a regular Al-O bond near the interface of amorphous Al2O3 on amorphous InGa3Zn2O8, 1.9 Å into the amorphous Al2O3 from interface 1, total charge 0, reaction: Al-O + H2 → Al-H + H-O by r2SCAN meta-GGA (remark: one path at one site in one model; the bonds that change differ from those named; not checked against measurements) -> barrier for the forward reaction 0.87 eV